DFT results

a single Cu adatom on Cu(100) with Ru in a quarter of its top layer by transition-state theory on RPBE with PBEsol's prefactor (remark: not checked against measurements; the slab's magnetism may be an artefact; the added element's arrangement is assumed) => jump rate per path along the easiest diffusion direction at 25 °C 1600 s⁻¹, jump rate per path along the easiest diffusion direction at 100 °C 120000 s⁻¹, jump rate per path along the easiest diffusion direction at 250 °C 1.7e+07 s⁻¹, jump rate per path along the easiest diffusion direction at 400 °C 2.5e+08 s⁻¹